Calculated properties

When the point defect As_P in TiNi4P2 in #136 (1 of 8 replaced) is calculated with HSE12s, the density of states within about 0.4 eV of the Fermi energy is 0.527 states/eV per atom.
We ran optPBE-vdW on the point defect Co_Mn in Sc2MnRh5B2 in #127 (1 of 4 replaced) (remark: not the ground state) and found that its density of states within about 0.4 eV of the Fermi energy is 0.497 states/eV per atom, its DOS spin polarization near EF is 9.73 %, its total magnetic moment per cell is 14.59 μB and its maximum atom-resolved spin moment is 3.658 μB.
We ran r2SCAN+D3(BJ)+SOC on LuPdSn in P31m and found that its density of states within about 0.4 eV of the Fermi energy is 0.376 states/eV per atom.
We ran r2SCAN on the neutral point defect V_S (next to 4 In) in MgSnIn4S8 in #160 (periodic cell with 28 atoms) (remark: doubtful: the average over energy may be far from the value at the Fermi level itself, and can even change the other way) and found that its density of states within about 0.4 eV of the Fermi energy is 0.158 states/eV per atom.
We ran PBEsol on the point defect Na_Sn in δ-AuSn (1 of 16 replaced) and found that its density of states within about 0.4 eV of the Fermi energy is 0.344 states/eV per atom.
We ran LDA on the neutral point defect V_Ir in ScIrCoB2 in #119 (periodic cell with 25 atoms) (remark: doubtful: the average over energy may be far from the value at the Fermi level itself, and can even change the other way) and found that its density of states within about 0.4 eV of the Fermi energy is 0.532 states/eV per atom.
When BaCuBi in #187 is calculated with PBEsol, the density of states within about 0.4 eV of the Fermi energy is 0.356 states/eV per atom.
We ran rMS-RPBEl on 1T-SiTe2 in P-3m1 (remark: doubtful) and found that its density of states within about 0.4 eV of the Fermi energy is 0.368 states/eV per atom.
We ran HSE06+D3(BJ) on the point defect Bi_Hf (site 1 of 2) in Hf4TaSe10 in #164 (25% Bi substitution) and found that its density of states within about 0.4 eV of the Fermi energy is 0.217 states/eV per atom.
When the point defect Zr_Sc (next to 1 As, 3 P and 2 S) in Sc6As2P3S in #2 (1 of 18 replaced) is calculated with PBEsol, the density of states within about 0.4 eV of the Fermi energy is 0.242 states/eV per atom.
When LiPtSn in #216 is calculated with r2SCAN, the density of states within about 0.4 eV of the Fermi energy is 0.442 states/eV per atom.
We ran HISS on the point defect Mn_Rh in RhBiS2 in #166 (25% Mn substitution) and found that its density of states within about 0.4 eV of the Fermi energy is 0.211 states/eV per atom, its DOS spin polarization near EF is 40.90 % and its maximum atom-resolved spin moment is 4.257 μB.
When Sb substituting for Te in HfTiSe3Te in P3m1 (1 in 4) is calculated with rVV10, the density of states within about 0.4 eV of the Fermi energy is 0.459 states/eV per atom.
We ran PBEsol on the point defect Li_Pd (14-fold site) in Mg2Pd5P2 in #123 (1 of 20 replaced) and found that its density of states within about 0.4 eV of the Fermi energy is 0.263 states/eV per atom.
When ordered Ge1.5Si3.5C in #156 is calculated with HSE06, the density of states within about 0.4 eV of the Fermi energy is 0.051 states/eV per atom.
We ran BEEF-vdW on the neutral point defect N_i in Sr2MgZn4Si3 in #115 (periodic cell with 30 atoms) and found that its density of states within about 0.4 eV of the Fermi energy is 0.267 states/eV per atom.